Simulation summary

compound; case; theory; remark; energy measured from that of the AbA BaB registry [meV per unit cell]; interlayer spacing d (between the facing atomic planes) [Å]
antiparallel bilayer of H-WTe2 midway between AbA BaB and AbA CbC stacking; stacking notation starts at the bottom, capitals mark anions; r2SCAN+rVV10; not checked against measurements; 36.25; 3.746
bilayer of H-WSTe (Te-W-S from the bottom) on H-WSTe (S-W-Te from the bottom) in AbA CbC stacking; stacking notation starts at the bottom, capitals mark anions; optB86b-vdW; "not checked against measurements; sensitive to the choice of valence shells"; 52.92; 3.815